Computed values

Q: What does r2SCAN give for magnesium at the Σ5 (310)[001] symmetric tilt grain boundary in bcc molybdenum (Γ = 1/0.78 atoms/nm²) (remark: not checked against measurements)?
A: The segregation energy to the free surface, referenced to a substitutional solute in bulk Mo, most favourable site on either fracture surface (negative favours segregation) is -2.14 eV.

Task: estimate the r2SCAN result for interfacial Ru at coincident Mo(110)/TiN(001) (one solute atom per 0.84 nm², with TiN strained -1.9% and -4.1% to fit a 12:10 surface-cell match at 26.2° rotation) (remark: not checked against measurements; an idealized interface, with no sites tried inside the TiN; the fracture surfaces are metastable).
Answer: surface segregation energy, substitutional solute in bulk Mo to the TiN fracture surface, negative if bound 2.55 eV